Computed values

Ge, Al–S defect pair (Al$_\text{Ge}$–S$_\text{Ge}$), at the measured lattice, charge 0, spin 1/2, about C3v symmetry, nucleus: Ge with 4 Ge at 2.45 Å, 7.92 Å from the atom with the most spin, mean of 6 alike
functional: hybrid DFT (HSE06)
remark: the cell is far too small for this state; sensitive to the k-mesh; the isotropic part lacks core polarization
isotropic ⁷³Ge hyperfine coupling a: -11.2 MHz
axial ⁷³Ge hyperfine coupling b (A∥ = a + 2b): -0.23 MHz